DFT results

HSE gives Ca4Mg2Pd5AuAs8 (P-42m) (two solute atoms far from each other) a density of states within about 0.4 eV of the Fermi level of 0.302 states/eV per atom.

SOGGA gives a Mg2HgZn2Se5(100) slab (I-4m2) (8.3-Å-thick slab) an electron affinity of 4.1 eV.

r2SCAN+SOC gives a (100) slab of barium thioaluminate (BaAl2S4) (P4/nbm) (7.7-Å-thick slab) (remark: doubtful: it includes the strain energy of another functional's geometry) a surface energy of 0.3 J/m2.

r²SCAN gives Ta3MoAs4P4 (Cm) a lattice constant a of 9.075 Å, a lattice constant b of 3.362 Å and a lattice constant c of 13.28 Å.

r2SCAN+rVV10 gives Cs6Tl3Ti3Br16Cl2 (I4mm) (two solute atoms far from each other) a theoretical widest gap near the Fermi level of 1.357 eV and a theoretical gap between filled and empty levels of 0.739 eV.

r²SCAN gives the (010) surface of La3Pt2NiZnSn2 (Amm2) (6.5 Å film) a work function of 2.4 eV.

GGA-PBEsol predicts that Pt substituting for Bi in rhombohedral BiAlO3 (R3c) (1 in 8) has a substitution energy of 4.4 eV.

HSE predicts that a Sn2HgS3(110) slab (I4/mmm) (11.5-Å-thick slab) has an ionization potential of 4.6 eV.

r²SCAN predicts that a neutral Au vacancy (V_Au) (10-fold site) in Au7GaSn2Sb2 (I4/mmm) (24-atom supercell, referenced to the pure elements) has a formation energy of 0.0 eV.

HISS predicts that a neutral I vacancy (V_I) in a sheet of AcTlI (24 atoms per supercell) has a theoretical widest gap near the Fermi level of 0.378 eV, a theoretical gap between filled and empty levels of 0.378 eV, a net spin moment of the cell of 1 μB and a largest spin moment on one atom of 0.060 μB.

PET-OMat-S (machine-learned potential) gives Ag2CdGeTe2S2 (C2) (remark: doubtful: the cell and its end members may not have kept one structure) an energy of mixing from Ag2CdGeTe4 and Ag2CdGeS4 in the I-4 structure of 29.11 meV/atom.

r²SCAN predicts that a CaPtZnAl2(100) slab (I4mm) (6.2-Å-thick slab) has a density of states within about 0.2 eV of the Fermi level of 0.451 states/eV per atom.